Computed values

B4 zinc monoxide, Sn substituting for Zn, charge +2, no free-carrier scattering, 1e20 defects/cm³; r2SCAN + T-matrix and Boltzmann transport (remark: this method missed its lab check on dopants that give free carriers; the defect's scattering is probably a little low; the change in the bonds probably reaches beyond the atoms calculated; the longest shear waves are probably too slow); defect contribution to the mean phonon scattering rate at 0.5 THz 0.065 ns⁻¹; defect contribution to the mean phonon scattering rate at 1 THz 0.93 ns⁻¹
isolated neutral H–W diatomic system, lowest electronic state found; scalar-relativistic r2SCAN; ε_HOMO(R = 0.7 Å) -4.06 eV; ε_HOMO(R = 0.8 Å) -4.04 eV; ε_HOMO(R = 0.9 Å) -4.06 eV; ε_HOMO(R = 1 Å) -4.10 eV; ε_HOMO(R = 1.1 Å) -4.17 eV; ε_HOMO(R = 1.2 Å) -4.25 eV
monolayer H-MoTe2 on a polar monolayer of CuInP2S6, √3×√3 on 1×1 cells, rotated by 30°, the polar layer strained to fit, the polar layer's dipole towards H-MoTe2, which lies on its side with the Cu; HSE06-D3(BJ) on r2SCAN+rVV10 geometries (remark: not checked against measurements); electrostatic potential difference (top vacuum minus bottom vacuum) 0.615 V
reaction Rh(C2H4)2Cp(g) + 3/2 Al(CH3)2Cl(g) → RhAl(s) + 1/2 AlCl3(g) + CpH(g) + 2 C2H4(g) + 3/2 C2H2(g) + 5/2 H2(g); ωB97M(2) with measured sublimation enthalpies and rev-vdW-DF2's formation energy of the solid (remark: the same calculation in ωB97M-V missed its lab check); ΔH_298K for the reaction 2.99 eV
nitrogen-substituted Hf0.5Zr0.5O2 in the antipolar orthorhombic Pbca structure (9.38% of anion sites substituted, compensating vacancies on 4.69% of oxygen sites), stress-free, one quasi-random Hf16Zr16O55N6 cell; DFT (LDA) (remark: not checked against measurements); shortest pseudocubic lattice parameter 5.001 Å; intermediate pseudocubic lattice parameter 5.072 Å; largest pseudocubic lattice parameter 5.138 Å
(101) face of alpha-cristobalite SiO2 carrying 4.9 hydroxyls per square nanometre as single silanols, N atom (in C6H16MoN3; bonded to H and Mo; accepting an H bond from O) of the adsorbed product of the step O-Mo(NtBu)2(NMe2)* → O-Mo(NtBu)(NMe2)(NH)* + Me2C=CH2 (earlier: Mo(NtBu)2(NMe2)2 binds at O-H and loses NMe2 as HNMe2), coverage 0.61 per nm²; HSE06 ΔSCF on r2SCAN+rVV10 geometries (remark: its lab check passed, but had no case like this; the product may have lower forms); nitrogen 1s ionisation energy referred to the adsorbate-free surface's vacuum level after calibration against a single measured line 402.96 eV
amorphous Ga-Zn-O with Ga:Zn = 1:1, O atom (bonded to 2 Ga and 1 Zn; 2.69 Å from the defect) at interstitial H (charge -1; as H on metal; nearest metals Ga at 1.6 Å, Ga at 2.2 Å, Ga at 3.0 Å, Zn at 3.1 Å and Zn at 3.3 Å); DFT (r2SCAN) (remark: not checked against measurements; a learned potential made the glass; usually not the lowest form at this charge; without the cell's charged background, about 0.2 eV higher per unit of positive charge; with the core hole its sign may differ); O 1s binding energy shift in the initial-state approximation, relative to the O mean in the pristine film 0.07 eV; initial-state chemical shift of the O 1s XPS binding energy from the same atom's defect-free value -0.27 eV
amorphous InGaZnO4, O atom (bonded to 2 In and 2 Zn; 3.68 Å from the defect) at an O vacancy holding one H (charge -1; as H on metal; the missing O was bonded to 3 In and 1 Zn; nearest metals Zn at 1.5 Å, Zn at 1.7 Å, Zn at 1.8 Å, Zn at 2.4 Å and Zn at 3.2 Å); DFT (r2SCAN) (remark: not checked against measurements; a learned potential made the glass; metals trap two of the electrons, and in HSE06 such forms are almost never as stable as charge +1; includes a lasting rearrangement of the glass; without the cell's charged background, about 0.2 eV higher per unit of positive charge; with the core hole its sign may differ); O 1s binding energy shift in the initial-state approximation, relative to the O mean in the pristine film -0.09 eV; initial-state chemical shift of the O 1s XPS binding energy from the same atom's defect-free value -0.20 eV
rutile-type TiO2, (101) film strained 50% of the way to the lattice of MoO2, space group P1, the ideal rutile cell's axes, single domain at 0 K and fixed strain; r2SCAN+rVV10 with PBEsol's Born charges and ε∞ (remark: this method missed its lab check; its symmetry isn't settled; r2SCAN+rVV10 missed a lab check of how strain shifts anatase's soft mode; undoped rutile TiO2 comes out much too soft); induced out-of-plane polarisation at a field of 1 MV/cm, in the softer sense 30.90 μC/cm2; dielectric energy storage density under 1 MV/cm perpendicular to the film for the softer field sign 17.38 J/cm³
intergranular diffusion of Pt along the Σ5 (210)[001] symmetrical tilt boundary in fcc Cu; RPBE (remark: the same calculation in r2SCAN missed its lab check); activation energy for diffusion along [001] (including any defect formation energy) 0.98 eV; activation energy for diffusion along [1-20] (including any defect formation energy) 1.04 eV; minimum activation energy over directions, referenced to bulk diffusion -1.07 eV; Q_gb,min − Q_bulk + E_seg -1.28 eV
[Ga(H2O)6]^3+ + NO3^- <=> [Ga(NO3)(H2O)5]^2+ + H2O (aqueous), ligand, in any protonation state: nitrate; PBE0-D3(BJ)/SMD//B3LYP-D4 with 12 explicit outer waters (remark: the same calculation in ωB97M-V/SMD missed its lab check; the method's mean absolute error on like measurements is 2.2 log units); log₁₀ K_bind (25 °C) 0.2
unsupported 6-cation-layer Hf0.5Zr0.5O2 (101) slab cleaved from the tetragonal P42/nmc phase, indexed on a 3.6 × 3.6 × 5.2 Å cell, Hf and Zr in alternate planes, bare, doped with 2 La for Hf and 1 O vacancy per 45 Å² cell, dopants in the outermost cation layer; LDA on r2SCAN+rVV10 geometries (remark: not checked against measurements; the doped film is only metastable); ΔE_sol(La) (hex. La2O3 in, monoclinic HfO2 out) -1.195 eV per La; doping-induced change in the vacuum level difference (dopant-side surface minus opposite surface) -0.46 eV
wurtzite GaN (P63mc), Mg on Ga's site, charge -1; r2SCAN + T-matrix (remark: not checked against measurements; the defect's scattering is probably a little low; a weak resonance can come from the cell's size); phonon-scattering resonance frequency f_res 7.6 THz
wurtzite Al0.83Sc0.17N with Gd on 4.17% of the cation sites, stress-free, one quasi-random Al38Sc8Gd2N48 cell, single domain; r2SCAN+rVV10 (remark: not checked against measurements); stress-form piezoelectric constant (e33) 1.91 C/m²; stress-form piezoelectric constant (e31) -0.67 C/m²; stress-form piezoelectric constant (e15) -0.33 C/m²; e31,f piezoelectric coefficient of a substrate-clamped film -1.53 C/m²
first transition state in the aqueous cleavage of the Ti-O bond of Ti(OH)3-OSi(OH)3 (a cluster model of a silicate of Ti) by H2O2 (keeping its O-O bond), 3 further explicit waters, etchant at 1 mol/L, a path on which the metal first binds the new group; at this point: Ti-O forms; ωB97M-V/SMD//B3LYP-D4; Wiberg bond order between the central Ti and the leaving O 0.20; intrinsic atomic orbital partial charge on the central titanium atom 1.52 e; intrinsic atomic orbital (IAO) charge of the departing oxygen -0.89 e; Wiberg index for the partially formed Ti-O bond 0.05
gas-phase reaction IrCl(PF3)2 → IrCl(PF3) + PF3; PBE0-D3(BJ); d_reactant(Ir-P), leaving ligand 2.099 Å; sum of Wiberg-Mayer bond orders to the leaving ligand 1.07; relaxed force constant of the dissociating bond 329 N/m; Bader fragment charge of the leaving ligand before dissociation 0.23 e; vertical electronic dissociation energy (unrelaxed fragments) 302 kJ/mol